First-principles data

We ran rev-vdW-DF2 on Mg₂HgSe₃ (#9) (remark: doubtful) and found that its hole mass (harmonic mean over directions) is 0.396 m_e.
When a neutral La monovacancy (VLa) in LaCuOTe (#129) (32 atoms per supercell, pure elements as reference) is calculated with HSE06 (remark: doubtful: it includes the strain energy of another functional's geometry), the formation energy is 8.38 eV.
When a Fe dopant on a Mo site (FeMo) (site 3 of 4) in WMo₄S₈Se₂ (#8) (site fraction 1/12) is calculated with HSE06+D3(BJ), the theoretical gap between filled and empty levels is 0.000 eV, the net spin moment of the cell is 2 μB and the largest spin moment on one atom is 3.090 μB.
When the Y₂CF₂ (112̄0) surface (#164) (7.3 Å slab) is calculated with r²SCAN, the ionization potential is 3.04 eV.